Simulation summary

Cl in place of Ru at the RuAl(110) / 3C-SiC(111) (Si-terminated) coincidence interface, one solute atom per 1.64 nm², matched at 13:20 surface cells, rotated by 16.1°, SiC strained by 0.8% and -1.3% | RPBE (remark: the same calculation in r2SCAN missed its lab check; an idealized interface, with no sites tried inside the SiC) | Rice-Wang change in the work of separation per solute atom (negative if embrittling) (solute on the RuAl fracture surface): -2.76 eV
amorphous mixed oxide of indium, gallium and zinc in the atomic proportions 4:1:1, O atom (neighbours Zn at 1.93 Å (which has 4 O), Zn at 1.95 Å (5 O), In at 2.08 Å (5 O); 2.64 Å from the defect) at interstitial H (charge -1; as H on metal; nearest metals In at 1.8 Å, In at 1.9 Å, Zn at 3.1 Å, In at 3.3 Å and Ga at 3.3 Å) | HSE06 ΔSCF on r²SCAN geometries (remark: not checked against measurements; a learned potential made the glass; usually not the lowest form at this charge; without the cell's charged background, about 0.2 eV higher per unit of positive charge) | core-level O 1s binding-energy shift (relative to its element's mean in the defect-free film): -1.08 eV
an N dangling bond (backed by two Ga and one Al) near the interface of Si3N4 on the polar faces of Al0.25Ga0.75N, 1.0 Å into the Al0.25Ga0.75N from interface 2, the N face, (000-1), of Al0.25Ga0.75N against Si3N4 | HSE06 (remark: one site in one model; the defect moves or rebonds away from this site; this method failed its lab check on Si and SiC; includes rebonding) | mass-weighted displacement ΔQ between the charge states (+1/-1): 5.9 amu^½ Å
amorphous mixed oxide of indium, gallium and zinc in the atomic proportions 2:1:1, Zn atom (bonded to 4 O and 1 H; to 4 O without the defect; 1.86 Å from the defect) at interstitial H (charge -1; as H on metal; nearest metals In at 1.8 Å, Zn at 1.9 Å, Zn at 1.9 Å, Zn at 2.3 Å and Ga at 3.2 Å) | r²SCAN (remark: not checked against measurements; a learned potential made the glass; usually not the lowest form at this charge; without the cell's charged background, about 0.2 eV higher per unit of positive charge; with the core hole its sign may differ) | initial-state Zn 1s binding-energy shift (relative to its element's mean in the defect-free film): -0.33 eV | initial-state Zn 1s binding-energy shift (relative to the same atom without the defect): -0.03 eV
O at an interstitial site in amorphous In-Ga oxide (In:Ga = 1:5 at. ratio), at a site where it rests at charge 0 as a peroxide ion, with O bonded to Ga at 1.88 Å, In at 2.13 Å, and O bonded to Ga at 1.96 Å, Ga at 1.98 Å, Fermi level at the conduction band minimum, against ½O2 | HISS (remark: a learned potential made the glass; not checked against measurements, and a related check on crystals missed; a single hole may be bound too weakly; one site in one model) | formation energy (charge -1): -0.72 eV
the reaction CH3C(O)CHC(CH2)O* → CH3C(O)CHCCH2* + O* on Mo(321) | harmonic transition-state theory on r²SCAN+rVV10//rev-vdW-DF2 (remark: the same calculation in rev-vdW-DF2 missed its lab check on barriers) | log10 of the forward rate constant in s⁻¹ (200 °C): 5.2 | log10 of the forward rate constant in s⁻¹ (300 °C): 6.7 | log10 of the forward rate constant in s⁻¹ (400 °C): 7.8 | log10 of the backward rate constant in s⁻¹ (300 °C, per site at unit coverages): -5.6
gas-phase reaction Te(NCO)2 → Te(NCO) + NCO | PBE0-D3(BJ) | Te-N distance to the leaving ligand in the reactant: 2.009 Å | total Wiberg-Mayer bond order to the leaving ligand: 0.80 | relaxed force constant of the bond that breaks: 224 N/m | Bader charge on the leaving ligand in the reactant: -0.55 e | electronic dissociation energy to unrelaxed fragments: 275 kJ/mol
monoclinic zirconium dioxide, point defect O(i), charge +1, spin 1/2, about C1 symmetry, nucleus: Zr with 7 O at 2.07 to 2.27 Å, 3.25 Å from the atom with the most spin | r²SCAN on HSE06 geometries (remark: this charge is never the stable one; the isotropic part lacks core polarization; in a test radical the isotropic part was over 25% off the all-electron value) | axial ⁹¹Zr hyperfine coupling b (A∥ = a + 2b): -0.44 MHz
the reaction Ta(CH3NCH2)(N(CH3)2)4* → Ta(N(CH3)2)4* + CH3NCH2* on Si-terminated TaSi2(10-12) | harmonic transition-state theory on r²SCAN+rVV10//rev-vdW-DF2 (remark: the same calculation in rev-vdW-DF2 missed its lab check on barriers; an earlier saddle may be higher) | log10 of the forward rate constant in s⁻¹ (200 °C): 1.2 | log10 of the forward rate constant in s⁻¹ (300 °C): 3.2 | log10 of the forward rate constant in s⁻¹ (400 °C): 4.6 | log10 of the backward rate constant in s⁻¹ (300 °C, per site at unit coverages): -8.7
isolated Li⁰–Ga⁰ atom pair, lowest electronic state found, classical scattering by the repulsive part of the potential, by centre-of-mass energy | scalar-relativistic ωB97M-V (remark: not checked against measurements) | momentum-transfer cross section (at 100 eV): 1.63 Å² | momentum-transfer cross section (at 300 eV): 0.824 Å² | momentum-transfer cross section (at 1000 eV): 0.325 Å² | momentum-transfer cross section (at 3000 eV): 0.124 Å²
an antiparallel bilayer of WSi2N4 in AbBcBbA CbBaBbC stacking, sites lettered from the bottom, anions in capitals | r²SCAN+rVV10 (remark: not checked against measurements) | energy relative to AbBcBbA BaAcAaB stacking: 40.43 meV per unit cell
diamond cubic Si [Fd-3m], vacancy of Si next to a vacancy of Si, in its lowest form at each charge | HSE06 (remark: a charge isn't stable at this strain) | change in formation energy at -2% biaxial strain in the (001) plane in the most favourable orientation (charge +1, Fermi level at the valence band top): -814 meV
amorphous Ga2O3 (a-Ga2O3), O atom (bonded to 3 Ga; 2.72 Å from the defect) at interstitial H (charge +1; as a hydroxyl; nearest metals Ga at 2.5 Å, Ga at 2.6 Å, Ga at 2.6 Å, Ga at 3.2 Å and Ga at 3.3 Å) | LAK on r²SCAN geometries (remark: such values missed their lab check; a learned potential made the glass) | quadrupole coupling C_Q of ¹⁷O: 4.49 MHz
the reaction Rh(CH2CHCH2)3* → Rh(CH2CHCH2)2* + CH2CHCH2* on Rh(111) | rev-vdW-DF2 (remark: it probably has a faster way to split; the saddle is mainly another motion than the bond's breaking) | Rh-C distance in the transition state (breaking bond): 2.65 Å | magnitude of the transition state's imaginary frequency (rigid slab): 113 cm-1 | net Bader charge on the adsorbate in the transition state: 0.17 e | zero-point correction to the forward barrier: -0.07 eV
Si44N62H26 model of a-SiN:H with 20% hydrogen content, reaction Si-H + CH3OH → Si-OCH3 + H2 of one molecule with one Si-H bond, at one 1.48 Å bond picked as typical, with the attacked Si bonded to 1 H and 3 N, and the leaving H to 1 Si | rev-vdW-DF2 on r²SCAN+rVV10 geometries (remark: not checked against measurements; the glass is a bond-switching model) | energy of the molecule beside the bond before it reacts (relative to the free gas and the empty glass): 0.21 eV
trigonal yttrium oxyfluoride, point defect P(F) | r²SCAN | distance from the P atom to its nearest neighbour, O (charge +6): 1.53 Å | displacement of the P atom from the lattice site (charge +6): 1.75 Å | distance from the P atom to its nearest neighbour, O (charge +4): 1.61 Å | displacement of the P atom from the lattice site (charge +4): 0.51 Å | distance from the P atom to its nearest neighbour, O (charge +2): 1.69 Å | displacement of the P atom from the lattice site (charge +2): 0.44 Å
H3O⁺-assisted Si–O cleavage by aqueous HF in Si(OH)3-OGe(OH)3 (a cluster model of oxidized SiGe), 3 further explicit waters, etchant at 1 mol/L, its parts already together, associative path | ωB97M-V/C-PCM//B3LYP-D4 (remark: this method missed its lab check) | Gibbs energy of the reactant complex relative to the separated reactants (25 °C): 20.9 kJ/mol | Gibbs energy of the first transition state relative to the separated reactants (Si-F forms and H transfer, 25 °C): 67.1 kJ/mol | Gibbs energy of the first intermediate relative to the separated reactants (adduct, 25 °C): 35.5 kJ/mol | Gibbs energy of the second intermediate relative to the separated reactants (adduct, 25 °C): 16.0 kJ/mol | Gibbs energy of the third transition state relative to the separated reactants (Si-O breaks, 25 °C): 29.8 kJ/mol | Gibbs energy of the product complex relative to the separated reactants (25 °C): 5.8 kJ/mol
the reaction C2* → 2 C* on Si-terminated HfSi(210) (axes b < c < a) | RPBE//rev-vdW-DF2 (remark: the saddle has no imaginary mode on a rigid slab; the surface itself rearranges) | activation barrier from the adsorbed reactant: 1.75 eV
F at the Σ3(111)[1-10] symmetric tilt CTB of fcc Cu, substituting for Cu, 3.01 solute atoms per nm² | LAK + Landauer transport (remark: the same calculation in r2SCAN missed its lab check on pure metals' clean boundaries; the solute hardly binds there; the solute's site lies off the boundary plane; may not be converged) | specific resistance added to the clean boundary's: 0.332 fΩ m² | specific resistance: 0.357 fΩ m² | mean electron reflection probability: 28.5 % | Landauer conductance per area: 0.7971 ×10¹⁵ S/m²
SnCl(OH) → Sn(OH) + Cl (gas phase) | B2GP-PLYP-D3(BJ)//ωB97X-D3(BJ) (remark: not checked against measurements) | bond dissociation energy at 0 K: 4.13 eV
the complex stacking fault on (1 1 1) with displacement vector 1/6[1 1 -2] in L12 Al3Lu | PBEsol + Landauer transport (remark: the same calculation in r2SCAN missed its lab check on pure metals' clean boundaries) | specific resistance: 1.08 fΩ m² | mean electron reflection probability: 38.4 % | Landauer conductance per area: 0.3555 ×10¹⁵ S/m²
isolated Al⁰–Ag⁰ atom pair, lowest electronic state found, head-on collision, by centre-of-mass energy | scalar-relativistic PBE0 (remark: not checked against measurements) | distance of closest approach (at 1 eV): 1.829 Å | distance of closest approach (at 3 eV): 1.711 Å | distance of closest approach (at 10 eV): 1.499 Å | distance of closest approach (at 30 eV): 1.261 Å | distance of closest approach (at 100 eV): 1.003 Å | distance of closest approach (at 300 eV): 0.764 Å
bare W(110) versus amorphous Si3N4 with 4.3 NH2 and 4.3 NH per nm², initial uptake of dicarbonyl(methylcyclopentadienyl)(nitrosyl)molybdenum with no inhibitor, precursor at 10 Pa | transition-state theory on rev-vdW-DF2//r²SCAN+rVV10 (no better than guessing on published processes) (remark: this method missed its lab check on sticking probabilities; first steps on ideal surfaces, not a film's selectivity; one patch of a glass that a learned potential made; the slab has a lower form; this approach missed its lab check on selectivity; uptake on W(110) may be too high) | log10 of the uptake rate on W(110) over that on Si3N4 (150 °C): 12.9 | log10 of the uptake rate on W(110) over that on Si3N4 (250 °C): 11.5 | log10 of the uptake rate on W(110) over that on Si3N4 (350 °C): 10.5
isolated Br⁰–Os⁰ atom pair, lowest electronic state found, positive if the Os end is positive | scalar-relativistic r²SCAN | dipole moment (0.35 Å apart): -2.33 D | dipole moment (0.4 Å apart): -0.93 D | dipole moment (0.45 Å apart): -1.32 D | dipole moment (0.5 Å apart): -3.73 D | dipole moment (0.6 Å apart): -3.06 D | dipole moment (0.7 Å apart): -2.51 D
CO on the bare iridium (111) surface, coverage 0.98 per nm², intact | r²SCAN+rVV10 | shortest bond from adsorbate C to surface Ir: 1.83 Å | largest change in C-O bond length on adsorption: 0.021 Å
free-standing (010) slab of monoclinic (P21/c) Hf0.5Zr0.5O2 with 8 cation layers, Hf and Zr in alternate planes, bare | HSE06 on r²SCAN+rVV10 geometries (remark: not checked against measurements; the k-mesh can miss a band edge) | electron affinity (from the bulk band edge, face with the higher vacuum level): 3.57 eV | electron affinity (from the bulk band edge, face with the lower vacuum level): 3.53 eV
breakdown of Al(CH2CHCH2)(C2H5)2 already adsorbed on Al/Ni-terminated NiAl(110) into Al(CH2CHCH2)(C2H5)* and C2H5* | RPBE//rev-vdW-DF2 (remark: this method puts whole depositions too far uphill) | reaction energy (each species adsorbed separately): -0.21 eV
gas-phase reaction Ge(tBu)Cl3 → GeHCl3 + Me2C=CH2 | ωB97M(2)//PBE0-D3(BJ) (remark: not checked against measurements) | activation enthalpy at 298 K (one step): 367.8 kJ/mol
Hf0.5Zr0.5O2:Cd (Pca2₁, 9.38% cation-site substitution, 4.69% of O sites vacant for charge balance), stress-free, one quasi-random Zr15Hf14Cd3O61 cell, single domain, axis 1 the long one and 3 along the polarization as counted from fluorite | r²SCAN (remark: not checked against measurements; the polar phase is strongly distorted; a more distorted form of the stress-free polar phase is lower) | elastic constant C11: 296 GPa | elastic constant C22: 369 GPa | elastic constant C33: 370 GPa | elastic constant C23: 123 GPa | elastic constant C13: 104 GPa | elastic constant C12: 120 GPa
gas-phase DEA channel WOCl4(AsH3) + e⁻ → WOCl4⁻ + AsH3 | ωB97M-V//ωB97X-D3(BJ) (remark: not checked against measurements; far from the other functionals) | thermochemical threshold energy at 0 K: -3.53 eV
SiOCH, modeled as methylated amorphous SiO2 with 2.8 Si-CH3 and 1.4 OH per nm², reaction O-H* + SiMe2(C2H4CF3)(NMe2) → O-SiMe2(C2H4CF3)* + HNMe2 (SiMe2(C2H4CF3)(NMe2) = (dimethylamino)dimethyl(3,3,3-trifluoropropyl)silane), 1.45 nm² cell | rev-vdW-DF2//r²SCAN+rVV10 (remark: r2SCAN+rVV10 missed its lab check on barriers; one patch of a glass that a learned potential made; the slab may have a lower form) | activation barrier (from the adsorbed state): 0.50 eV | transition-state energy (relative to the separated reactants): -0.38 eV
gas-phase fragmentation of Mo(OH) into atomic molybdenum and OH | r²SCAN-D4//ωB97X-D3(BJ) (remark: not checked against measurements) | bond dissociation energy at 0 K: 3.54 eV